## NbP (niobium phosphide) (#109), free-standing 1.09 nm thick (112) film, 10 atomic planes, different top and bottom terminations (top: Nb), ordered array of 3.4 Cl adatoms per nm² on the upper surface
DFT-r2SCAN results
remark: not checked against measurements; magnetic here, unlike the bulk, perhaps spuriously
adsorption energy per Cl atom relative to ½ Cl$_{2}$ (negative = bound, no ZPE): -3.32 eV